DFT results

In2SeS in Pnma was studied in r2SCAN+D3(BJ), where its formation energy from the elements equals -0.70 eV per atom. Within DFT (r2SCAN), TaP in P-62m is found to have a formation energy from the elements of -0.41 eV per atom. Ni2Au2CdGe in P-6m2 was studied in MACE-MPA-0 (machine-learned potential), where its formation energy from the elements equals 0.03 eV per atom. Sn2SSe in R-3m was studied in MACE-MPA-0 (machine-learned potential), where its formation energy from the elements equals -0.42 eV per atom. Within SCAN, Hf2ZrC2N in P3m1 (remark: doubtful: it includes the strain energy of another functional's geometry) is found to have a formation energy from the elements of -1.45 eV per atom. HgMnSi in F-43m was studied in DFT (PBE) (remark: not the ground state), where its formation energy from the elements equals 0.57 eV per atom. Within PET-OMat-S (machine-learned potential), Ge2GaSb3Se8 in C222 is found to have a formation energy from the elements of -0.17 eV per atom. Ru2PtNi2Si10 in R3m was studied in PET-OMat-S (machine-learned potential), where its formation energy from the elements equals -0.36 eV per atom.